Computed values

[r2SCAN on r2SCAN+rVV10 geometries] hydroxylated w-ZnO(0001) with a bridging OH coverage of 5.6 nm⁻², surface Zn atom (bonded to 3 O, and to N of the adsorbate; 1.1 Å below the adsorbate-free surface's top heavy atom) beside the adsorbed product of the step O-H* + Ga(NMe2)3 → O-Ga(NMe2)2* + HNMe2, surface concentration Γ = 0.92 nm⁻² (remark: the slab has an unscreened polarization field; the product may have lower forms): Zn Bader charge (ground state) = 1.24 e
[r2SCAN on r2SCAN+rVV10 geometries] bare zinc-blende ZnS(110), surface Zn atom (bonded to 2 S, and to O of the adsorbate; 0.4 Å below the adsorbate-free surface's top heavy atom; one of 2 alike) beside reacted O3 (split into 3 × O (on S and Zn)), coverage 0.82 per nm² (remark: other products may be lower): Zn Bader charge (ground state) = 1.08 e, Bader charge of Zn with the core hole (hole charge included) = 1.59 e, range of initial-state Zn 2p3/2 core-level shifts among like atoms (max − min) = 0.19 eV